Calculated properties

IrAsTe in Pmn2$_{1}$ by r²SCAN+D4 → first-step gravimetric O$_{2}$ capacity 6.1 %
IrGe in Pnma by DFT (r2SCAN) → bulk modulus B$_{0}$ 186 GPa
KIF4 in I4/mcm by PBE0 → calculated E$_{g}$ 5.3 eV
Rb2Tl7Cl9 in Amm2 by r²SCAN+rVV10 → calculated E$_{g}$ 2.6 eV